Task: estimate the PBE+D3(BJ) result for a nanosheet of α-SnO in P4/nmm (4-layer stack).
Answer: mean nearest-neighbor separation 2.237 Å, thickness t measured between outermost atomic centres 16.68 Å and avg. interlayer spacing 4.778 Å

Task: estimate the r2SCAN meta-GGA result for the PdNiGaAs(100) surface in Pmn21 (7.0 Å thick).
Answer: mean nearest-neighbor separation 2.361 Å, extent of the slab's atomic coordinates along the surface normal 5.457 Å and shortest nearest-neighbor distance 2.261 Å

Task: estimate the DFT (PBE) result for the hexagonal CrSi2(0001) surface (6.4 Å thick) (remark: doubtful).
Answer: mean nearest-neighbor separation 2.418 Å, extent of the slab's atomic coordinates along the surface normal 4.350 Å and shortest nearest-neighbor distance 2.343 Å

Task: estimate the DFT (PBE) result for the (10-10) face of breithauptite (NiSb) in P63/mmc (13.7 Å thick).
Answer: mean nearest-neighbor separation 2.567 Å, extent of the slab's atomic coordinates along the surface normal 12.37 Å and shortest nearest-neighbor distance 2.518 Å